Calculated properties

Calculations on a Si atom (bonded to 2 O at 1.64 to 1.68 Å and 2 Si at 2.35 to 2.37 Å; 2.4 Å from the defect's centre; 0.9 Å into the Si from the interface) at a Si vacancy (charge 0; 1.0 Å into the Si from the interface) in a stack of SiO₂/Si(110) with r2SCAN ΔSCF on HSE06 geometries (remark: atoms' shifts narrowly missed their lab check; one small model of the interface; atoms move off their sites; the frozen core made Si's shifts 12% too large in test molecules) yield a core-level Si 2p binding-energy shift (relative to the same atom without the defect) of 1.05 eV.